An ordered monolayer of the carboxylic acid C13H23F3O2 (R-COOH → RCOO* + ½ H2, R = 12,12,12-trifluorododecyl) on clean Cu(111) (molecules packed at 4.55 per nm², 1 to a cell) was studied in rev-vdW-DF2 (remark: this kind of calculation missed its lab check; such tilts were far too large), where its tail tilt angle θ from the surface normal equals 38 degrees.

An ordered monolayer of the phosphonic acid C6H6F9O3P (R-PO(OH)2 → RPO3H* + H*, R = 1H,1H,2H,2H-perfluorohexyl, H* on a surface anion) on bare monoclinic HfO2(-111) (2.29 molecules per nm², 1 per cell) was studied in rev-vdW-DF2 (remark: this kind of calculation missed its lab check; such tilts were far too large; protons moved, so the layer isn't quite the equation's product), where its tail tilt angle θ from the surface normal equals 61 degrees.

An ordered monolayer of the amine C4H11N (R-NH2 → RNH2*, R = butyl) on adsorbate-free Cu2O(111) (molecules packed at 3.23 per nm², 1 to a cell) was studied in rev-vdW-DF2 (remark: this kind of calculation missed its lab check; such tilts were far too large; a non-stoichiometric surface may be more stable; includes a rearrangement of the surface), where its tail tilt angle θ from the surface normal equals 60 degrees.

Within rev-vdW-DF2, an ordered monolayer of the alkene C13H26 (Ge-H* + R-CH=CH2 → Ge-CH2CH2R*, R = undecyl) on H-terminated Ge(100)-(2×1) (one H per dimer atom) (molecules packed at 3.13 per nm², 1 to a cell) (remark: this kind of calculation missed its lab check; such tilts were far too large) is found to have a tail tilt angle θ from the surface normal of 58 degrees.

Within rev-vdW-DF2, an ordered monolayer of the silanetriol C11H26O4Si (O-H* + R-Si(OH)3 → O-Si(OH)2R* + H2O, R = 11-hydroxyundecyl) on hydroxylated (0001) surface of α-quartz SiO2 (geminal silanols, 9.7 OH/nm²) (molecules packed at 4.87 per nm², 1 to a cell) (remark: this kind of calculation missed its lab check; such tilts were far too large; the silanes aren't cross-linked; includes a rearrangement of the surface) is found to have a tail tilt angle θ from the surface normal of 37 degrees.

An ordered monolayer of the thiol C6H6S (R-SH → RS* + ½ H2, R = phenyl) on clean W(110) (molecules packed at 3.54 per nm², 1 to a cell) was studied in rev-vdW-DF2 (remark: this kind of calculation missed its lab check; such tilts were far too large), where its tail tilt angle θ from the surface normal equals 46 degrees.

Within rev-vdW-DF2, an ordered monolayer of the phosphonic acid C8H19O3P (R-PO(OH)2 → RPO3H* + ½ H2, R = octyl) on clean Co(0001) (molecules packed at 4.76 per nm², 1 to a cell) (remark: this kind of calculation missed its lab check; such tilts were far too large) is found to have a tail tilt angle θ from the surface normal of 21 degrees.

Within rev-vdW-DF2, an ordered monolayer of the amine C4H11N (R-NH2 → RNH2*, R = butyl) on clean TiO2 anatase (101) (molecules packed at 2.58 per nm², 1 to a cell) (remark: this kind of calculation missed its lab check; such tilts were far too large) is found to have a tail tilt angle θ from the surface normal of 73 degrees.

Within rev-vdW-DF2, an ordered monolayer of the thiol C18H38S (R-SH → RS* + H*, R = octadecyl, H* on a surface anion) on bare wurtzite ZnO(10-10) (molecules packed at 2.98 per nm², 1 to a cell) (remark: this kind of calculation missed its lab check; such tilts were far too large) is found to have a tail tilt angle θ from the surface normal of 60 degrees.

Within rev-vdW-DF2, an ordered monolayer of the thiol C7H8S (R-SH → RS* + ½ H2, R = benzyl) on bare Au(111) (3.43 molecules per nm², 1 per cell) (remark: this kind of calculation missed its lab check; without the metal adatoms that real thiolates bind; such tilts were far too large; without the herringbone reconstruction) is found to have a tail tilt angle θ from the surface normal of 50 degrees.

An ordered monolayer of the sulfonic acid C12H26O3S (R-SO3H → RSO3* + H*, R = dodecyl, H* on a surface anion) on clean α-Al2O3(0001) surface (molecules packed at 5.11 per nm², 1 to a cell) was studied in rev-vdW-DF2 (remark: this kind of calculation missed its lab check; such tilts were far too large), where its tail tilt angle θ from the surface normal equals 32 degrees.

An ordered monolayer of the thiol C10H5F17S (R-SH → RS* + ½ H2, R = 1H,1H,2H,2H-perfluorodecyl) on clean Mo(110) (molecules packed at 2.38 per nm², 1 to a cell) was studied in rev-vdW-DF2 (remark: this kind of calculation missed its lab check; such tilts were far too large), where its tail tilt angle θ from the surface normal equals 55 degrees.

Within rev-vdW-DF2, an ordered monolayer of the carboxylic acid C12H24O2 (R-COOH → RCOO* + ½ H2, R = undecyl) on bare Ru(0001) (5.29 molecules per nm², 1 per cell) (remark: this kind of calculation missed its lab check; such tilts were far too large) is found to have a tail tilt angle θ from the surface normal of 14 degrees.

An ordered monolayer of the carboxylic acid C19H38O2 (R-COOH → RCOO* + ½ H2, R = octadecyl) on bare Ta(110) (4.35 molecules per nm², 1 per cell) was studied in rev-vdW-DF2 (remark: this kind of calculation missed its lab check; such tilts were far too large; a carboxylate has bent over, and binds through its carbon too), where its tail tilt angle θ from the surface normal equals 37 degrees.

An ordered monolayer of the thiol C8H18S (R-SH → RS* + ½ H2, R = octyl) on bare Rh(111) (5.36 molecules per nm², 1 per cell) was studied in rev-vdW-DF2 (remark: this kind of calculation missed its lab check; such tilts were far too large), where its tail tilt angle θ from the surface normal equals 2 degrees.

Within rev-vdW-DF2, an ordered monolayer of the thiol C4H10S (R-SH → RS* + ½ H2, R = butyl) on clean Ir(111) (molecules packed at 3.93 per nm², 1 to a cell) (remark: this kind of calculation missed its lab check; such tilts were far too large) is found to have a tail tilt angle θ from the surface normal of 51 degrees.